Q: What does r²SCAN+rVV10 give for Bi2SnAu (P4/nmm, tetragonal)?
A: The density of states within about 0.4 eV of the Fermi energy is 0.506 states/eV per atom.

Q: What does DFT-r2SCAN give for ordered Rb0.75K0.25InSbH (R3m, rhombohedral)?
A: The electron band mass is 0.09 m_0.